TaSbO4 in P-1
functional: HSE06
calculated band gap: 3.8 eV
experiment: TaSbO4 (phase not stated): band gap = 3.7 eV (powder)

Ga<sub>3</sub>Se<sub>2</sub>S in Cmcm, no. 63
functional: r2SCAN+rVV10
formation energy: -0.7 eV/atom

Cs<sub>12</sub>Ag<sub>6</sub>BiTa<sub>5</sub>Te<sub>24</sub> in F222, no. 22
functional: r2SCAN+rVV10
magnetic moment: 0.0 μB/atom

Mg<sub>4</sub>NiMn<sub>2</sub>FeO<sub>8</sub> in I4/mmm, no. 139
functional: r2SCAN+U
bulk modulus: 170 GPa

lanthanum indium nitride LaInN<sub>2</sub> in R-3m, no. 166
functional: HSE06
calculated least direct gap: 2.68 eV
calculated band gap with spin-orbit coupling: 1.92 eV

calcium magnesium chloride CaMgCl<sub>4</sub> in P2/m, no. 10
functional: r2SCAN+rVV10
magnetic moment: 0.0 μB/atom

Ac6AgS4 in I4/mmm
functional: r2SCAN+rVV10
formation energy: -1.7 eV/atom

lithium cadmium gallium telluride LiCd<sub>2</sub>GaTe<sub>4</sub> in I-4, no. 82
functional: HSE06
magnetic moment: 0.0 μB/atom

gold dioxide (AuO<sub>2</sub>) in Pnma, no. 62
functional: r2SCAN+rVV10
volume: 12 Å³/atom

α-quartz BeF2 in P3121
functional: HSE06
calculated band gap: 11.1 eV

hafnium titanium aluminum silicide Hf<sub>11</sub>Ti<sub>35</sub>AlSi in Pm, no. 6
functional: r2SCAN
density: 6.98 g/cm³
energy above competing phases: 71 meV/atom
cohesive energy: 5.06 eV/atom
states at Fermi level: 0.89 per eV per atom

intermetallic Hf<sub>2</sub>In in P6<sub>3</sub>/mmc, no. 194
functional: r2SCAN
bulk modulus: 103 GPa

lutetium zirconium nitride LuZrN<sub>2</sub> in P4/nmm, no. 129, (001) slab, slab: large
functional: r2SCAN
adsorption energy of H by r2SCAN: -0.04 eV

Sc3Hf3C5 in C2/m
functional: r2SCAN
shear modulus: 119 GPa
Young's modulus: 283 GPa

lanthanum indium thorium nitride La<sub>3</sub>InTh<sub>2</sub>N<sub>4</sub> in P6<sub>3</sub>/mmc, no. 194, (10-16) slab
functional: r2SCAN
surface energy: 1.0 J/m2

Ti6Al2Sn2N3 in R-3m
functional: r2SCAN
calculated band gap: 0.0 eV

scheelite-type potassium perrhenate
functional: HSE06
calculated band gap: 5.7 eV

lead zirconium oxide PbZr<sub>31</sub>O<sub>64</sub> in P-42m, no. 111
functional: HSE06
calculated band gap with spin-orbit coupling: 4.27 eV

rubidium niobium selenide RbNbSe<sub>2</sub> in P6<sub>3</sub>/mmc, no. 194, (0001) slab
functional: r2SCAN+rVV10
work function: 2.1 eV

CaAs<sub>2</sub>O<sub>6</sub> in P6<sub>3</sub>/mcm, no. 193
functional: HSE06
calculated band gap: 5.7 eV

calcium lead selenide Ca<sub>3</sub>PbSe<sub>4</sub> in I4/mmm, no. 139
functional: r2SCAN+rVV10
bulk modulus: 54 GPa

chalcopyrite copper aluminum ditelluride (112) surface
functional: r2SCAN+rVV10
remark: may be polar
surface energy: 0.6 J/m2

intermetallic NiCuIn<sub>3</sub> in P3m1, no. 156
functional: r2SCAN+rVV10
bulk modulus: 101 GPa

intermetallic TiFeCo<sub>2</sub> in P4/mmm, no. 123
functional: r2SCAN
bulk modulus: 179 GPa

Cd<sub>2</sub>Zn<sub>4</sub>(NH<sub>2</sub>)<sub>3</sub>F<sub>9</sub> in Pmn2<sub>1</sub>, no. 31
functional: HSEsol
magnetic moment: 0.0 μB/atom

MgNb7V7AsO32 in P1
functional: r2SCAN+U
shear modulus: 107 GPa
Young's modulus: 275 GPa

K4MgCrMo2O12 in P-3, element: O
functional: r2SCAN
energy of a vacancy of O in a face: 4.76 eV

P<sub>2</sub>Te<sub>3</sub> (010) surface in P2<sub>1</sub>/c, no. 14
functional: r2SCAN+rVV10
ionization potential: 4.9 eV

ordered Hg<sub>0.5</sub>Zn<sub>0.5</sub>Se (110) surface in I-42d, no. 122
functional: r2SCAN+rVV10
ionization potential: 5.8 eV

potassium beryllium arsenide KBeAs in P6<sub>3</sub>/mmc, no. 194
functional: r2SCAN+rVV10
formation energy: -0.5 eV/atom

tantalum cobalt germanide TaCoGe in F-43m, no. 216
functional: r2SCAN
magnetic moment: 0.0 μB/atom

Cu<sub>2</sub>MgGeSe<sub>4</sub> in I-4, no. 82
functional: r2SCAN
formation energy: -0.6 eV/atom